[r²SCAN+rVV10] a-SiO2 surface, OH coverage 4.1 nm⁻², etch step (*O)2Si(OH)2 + H2O(g) → (*O)Si(OH)3 + *OH (H2O breaking the Si-O back bond, with a neighbouring group of the surface as the proton's relay), Si site with initial Si–O bond lengths of 1.60, 1.63, 1.64 and 1.64 Å, cell area 1.45 nm² (remark: one patch of a glass that a learned potential made; one site of one small amorphous model; the surface is metastable, as it has a lower form): Bader charge on the reacting Si atom in the transition state = 3.33 e